Computed values

Within optB88-vdW//rev-vdW-DF2, the H-transfer step from adsorbed CH3C(CH2)NH2 to the Cu(111) surface, CH3C(CH2)NH2* → CH3C(CH2)NH* + H* (remark: the same calculation in rev-vdW-DF2 missed its lab check) is found to have an activation barrier from the adsorbed reactant of 1.29 eV and an energy of the transition state relative to the gas-phase reactant of 0.38 eV.